Computed values

Task: estimate the phonons alone in r2SCAN, at 300 K result for SrAg5 intermetallic (#191).
Answer: electron MFP at 300 K (r²SCAN, incl. SOC correction if any) 16.3 nm and phonon-limited electrical resistivity at 300 K 7.53 μΩ cm

Q: What does phonons alone in r2SCAN, at 300 K give for Zr2Pd3Cd (P4mm)?
A: The electron MFP at 300 K (r²SCAN, incl. SOC correction if any) is 8.1 nm and the phonon-limited electrical resistivity at 300 K (r2SCAN, including any spin-orbit correction) is 28.87 μΩ cm.

Task: estimate the phonons alone in r2SCAN, at 300 K result for YCoAl2 intermetallic (#63).
Answer: electron MFP at 300 K (r²SCAN, incl. SOC correction if any) 4.0 nm and phonon-limited electrical resistivity at 300 K 36.10 μΩ cm

Task: estimate the phonons alone in r2SCAN, at 300 K result for C54 titanium disilicide.
Answer: electron MFP at 300 K (r²SCAN, incl. SOC correction if any) 12.1 nm and phonon-limited electrical resistivity at 300 K 11.16 μΩ cm
In experiments on TiSi2 (Fddd), the resistivity is 16.9 μΩ cm (orthorhombic).

Q: What does phonons alone in r2SCAN, at 300 K give for the scandium titanium nitride Sc2Ti2N3 (#12)?
A: The electron MFP at 300 K (r²SCAN, incl. SOC correction if any) is 5.7 nm and the phonon-limited electrical resistivity at 300 K is 44.53 μΩ cm.

Q: What does phonons alone in r2SCAN, at 300 K give for antiperovskite Ti3InC (Pm-3m)?
A: The electron MFP at 300 K (r²SCAN, incl. SOC correction if any) is 4.0 nm and the phonon-limited electrical resistivity at 300 K (r2SCAN, including any spin-orbit correction) is 43.34 μΩ cm.

Q: What does the Boltzmann equation for a metal (on r2SCAN's electron-phonon coupling, with PBEsol's spin-orbit correction) give for the calcium platinum boride CaPt3B (#99)?
A: The electron MFP at 300 K (r²SCAN, incl. SOC correction if any) is 7.6 nm, the phonon-limited electrical resistivity at 300 K is 23.33 μΩ cm, the r2SCAN square-wire resistivity ρ (w = 8 nm, T = 300 K, any SOC correction included) is 32.5 μΩ cm, the Drude relaxation time at 300 K (r2SCAN, with any spin-orbit correction) is 10.8 fs, the ratio of worst-direction to best-direction resistivity in r2SCAN, after any SOC correction is 1.11 and the ρ_ph(300 K) along the best-conducting direction (r2SCAN, SOC-corrected where applicable) is 21.85 μΩ cm.

Q: What does the Boltzmann equation for a metal (on r2SCAN's electron-phonon coupling, with PBEsol's spin-orbit correction) give for the hafnium vanadium silicide HfVSi (#129)?
A: The electron MFP at 300 K (r²SCAN, incl. SOC correction if any) is 11.5 nm, the phonon-limited electrical resistivity at 300 K (r2SCAN, including any spin-orbit correction) is 15.48 μΩ cm, the r2SCAN square-wire resistivity ρ (w = 8 nm, T = 300 K, any SOC correction included) is 31.3 μΩ cm, the Drude relaxation time at 300 K (r2SCAN, with any spin-orbit correction) is 22.7 fs, the ratio of the largest to the smallest principal resistivity is 2.33 and the phonon-limited electrical resistivity at 300 K in the lowest-resistivity direction is 12.53 μΩ cm.

Task: estimate the phonons alone in r2SCAN, at 300 K result for A15 Mo3Ge (Pm-3n).
Answer: electron MFP at 300 K (r²SCAN, incl. SOC correction if any) 6.5 nm and phonon-limited electrical resistivity at 300 K 15.12 μΩ cm
When it is measured, the resistivity is 33.5 μΩ cm.

Q: What does the Boltzmann equation for a metal (on r2SCAN's electron-phonon coupling, with PBEsol's spin-orbit correction) give for the scandium bismuth selenide Sc4Bi3Se (#65)?
A: The electron MFP at 300 K (r²SCAN, incl. SOC correction if any) is 7.4 nm, the phonon-limited electrical resistivity at 300 K (r2SCAN, including any spin-orbit correction) is 35.66 μΩ cm, the r2SCAN square-wire resistivity ρ (w = 8 nm, T = 300 K, any SOC correction included) is 51.2 μΩ cm, the Drude relaxation time at 300 K (r2SCAN, with any spin-orbit correction) is 13.6 fs, the ratio of worst-direction to best-direction resistivity in r2SCAN, after any SOC correction is 1.15 and the ρ_ph(300 K) along the best-conducting direction (r2SCAN, SOC-corrected where applicable) is 33.33 μΩ cm.

Task: estimate the phonons alone in r2SCAN, at 300 K result for CuAsSe (#31).
Answer: electron MFP at 300 K (r²SCAN, incl. SOC correction if any) 6.1 nm and phonon-limited electrical resistivity at 300 K (r2SCAN, including any spin-orbit correction) 36.93 μΩ cm

Q: What does phonons alone in r2SCAN, at 300 K give for Sc5GeS5 (#12)?
A: The electron MFP at 300 K (r²SCAN, incl. SOC correction if any) is 12.5 nm and the phonon-limited electrical resistivity at 300 K (r2SCAN, including any spin-orbit correction) is 26.22 μΩ cm.

Q: What does the Boltzmann equation for a metal (on r2SCAN's electron-phonon coupling, with PBEsol's spin-orbit correction) give for the titanium vanadium tin carbide TiVSnC (#164)?
A: The electron MFP at 300 K (r²SCAN, incl. SOC correction if any) is 7.0 nm, the phonon-limited electrical resistivity at 300 K (r2SCAN, including any spin-orbit correction) is 22.79 μΩ cm, the r2SCAN square-wire resistivity ρ (w = 8 nm, T = 300 K, any SOC correction included) is 25.7 μΩ cm, the τ_Drude(300 K) is 13.7 fs, the ratio of worst-direction to best-direction resistivity in r2SCAN, after any SOC correction is 6.43 and the ρ_ph(300 K) along the best-conducting direction (r2SCAN, SOC-corrected where applicable) is 16.38 μΩ cm.

Q: What does the Boltzmann equation for a metal (on r2SCAN's electron-phonon coupling, with PBEsol's spin-orbit correction) give for HfCuCd2 intermetallic (#139)?
A: The electron MFP at 300 K (r²SCAN, incl. SOC correction if any) is 8.2 nm, the phonon-limited electrical resistivity at 300 K is 20.75 μΩ cm, the r2SCAN square-wire resistivity ρ (w = 8 nm, T = 300 K, any SOC correction included) is 36.5 μΩ cm, the Drude relaxation time at 300 K (r2SCAN, with any spin-orbit correction) is 12.7 fs, the ratio of worst-direction to best-direction resistivity in r2SCAN, after any SOC correction is 1.03 and the ρ_ph(300 K) along the best-conducting direction (r2SCAN, SOC-corrected where applicable) is 20.55 μΩ cm.

Task: estimate the phonons alone in r2SCAN, at 300 K result for the calcium palladium phosphide CaPd2P2 (#139).
Answer: electron MFP at 300 K (r²SCAN, incl. SOC correction if any) 7.2 nm and phonon-limited electrical resistivity at 300 K (r2SCAN, including any spin-orbit correction) 20.11 μΩ cm

Q: What does the Boltzmann equation for a metal (on r2SCAN's electron-phonon coupling, with PBEsol's spin-orbit correction) give for the calcium tin germanide Ca2SnGe2 (#127)?
A: The electron MFP at 300 K (r²SCAN, incl. SOC correction if any) is 5.3 nm, the phonon-limited electrical resistivity at 300 K is 41.09 μΩ cm, the r2SCAN square-wire resistivity ρ (w = 8 nm, T = 300 K, any SOC correction included) is 53.1 μΩ cm, the Drude relaxation time at 300 K (r2SCAN, with any spin-orbit correction) is 7.2 fs, the ratio of worst-direction to best-direction resistivity in r2SCAN, after any SOC correction is 1.50 and the ρ_ph(300 K) along the best-conducting direction (r2SCAN, SOC-corrected where applicable) is 36.55 μΩ cm.